Calculated properties

According to DFT-r2SCAN, BiPd₂Mg₈ [C2/m] has an interband ε2 (3 eV) of 7.8 and an interband ε2 (5 eV) of 3.6.

At the DFT-r2SCAN level, SnGa₅ [Cmmm] shows an interband ε2 (3 eV) of 6.0 and an interband ε2 (5 eV) of 1.2.

At the DFT-r2SCAN level, GaTi₃O [Cmcm] shows an interband ε2 (3 eV) of 14 and an interband ε2 (5 eV) of 8.1.

At the DFT-r2SCAN level, PtMg₂SrSi [I4mm] shows an interband ε2 (3 eV) of 10 and an interband ε2 (5 eV) of 4.1.

At the DFT-r2SCAN level, ZnCu₂Y₃ [P3̄m1] shows an interband ε2 (0.5 eV) of 54, an interband ε2 (0.75 eV) of 44, an interband ε2 (1 eV) of 31, an interband ε2 (1.25 eV) of 16, an interband ε2 (1.5 eV) of 9.9 and an interband ε2 (2 eV) of 9.7.

According to DFT-r2SCAN, MgB [Fmmm] has an interband ε2 (0.5 eV) of 34, an interband ε2 (0.75 eV) of 36, an interband ε2 (1 eV) of 45, an interband ε2 (1.25 eV) of 37, an interband ε2 (1.5 eV) of 17 and an interband ε2 (2 eV) of 6.1.

At the DFT-r2SCAN level, Ni₄TaMg [F4̄3m] shows an interband ε2 (0.5 eV) of 156, an interband ε2 (0.75 eV) of 53, an interband ε2 (1 eV) of 54, an interband ε2 (1.25 eV) of 45, an interband ε2 (1.5 eV) of 33 and an interband ε2 (2 eV) of 21.

At the DFT-r2SCAN level, AlPt₄Si₃ [Pm] shows an interband ε2 (3 eV) of 18 and an interband ε2 (5 eV) of 11.

According to DFT-r2SCAN, Mg₅SrBa₆ [Immm] has an interband ε2 (3 eV) of 7.5 and an interband ε2 (5 eV) of 1.8.

At the DFT-r2SCAN level, W₈Ta [I4/mmm] shows an interband ε2 (3 eV) of 20 and an interband ε2 (5 eV) of 19.

At the DFT-r2SCAN level, Ga₃InPt₄Y₂ [P4̄m2] shows an interband ε2 (0.5 eV) of 74, an interband ε2 (0.75 eV) of 55, an interband ε2 (1 eV) of 35, an interband ε2 (1.25 eV) of 26, an interband ε2 (1.5 eV) of 24 and an interband ε2 (2 eV) of 10.

According to DFT-r2SCAN, InNi₅Eu [R3̄m] has an interband ε2 (0.5 eV) of 96, an interband ε2 (0.75 eV) of 73, an interband ε2 (1 eV) of 47, an interband ε2 (1.25 eV) of 35, an interband ε2 (1.5 eV) of 29 and an interband ε2 (2 eV) of 20.

According to DFT-r2SCAN, AlDy₂ [Pnma] has an interband ε2 (3 eV) of 14 and an interband ε2 (5 eV) of 5.1.

According to DFT-r2SCAN, Zn₄RhNi₂ [I4/mmm] has an interband ε2 (3 eV) of 8.0 and an interband ε2 (5 eV) of 7.2.

According to DFT-r2SCAN, TiIrP [Pnma] has an interband ε2 (3 eV) of 17 and an interband ε2 (5 eV) of 9.5.

At the DFT-r2SCAN level, Al₁₁Y [I4₁/amd] shows an interband ε2 (3 eV) of 9.8 and an interband ε2 (5 eV) of 2.9.